When the CdNaAs(110) surface (F-43m) (4.6 Å film) is calculated with r2SCAN+rVV10, the surface energy is 0.45 J/m². When S substituting for O (site 1 of 2) in Ca2ZrPbO6 (R3) (1 in 24) is calculated with r2SCAN+rVV10, the substitution energy is 3.51 eV. When S-site Cl (Cl_S) (site 1 of 2) in Sr2BaS3 (Immm) (1 in 15) is calculated with r2SCAN, the lattice constant a is 4.353 Å, the lattice constant b is 6.180 Å, the lattice constant c is 13.10 Å, the mean distance from the doped site to its 6 nearest neighbours is 3.183 Å and the change in volume per atom is -0.342 %. When La2PbO5 (Pbam) is calculated with HISS, the electron effective mass is 0.38 electron masses.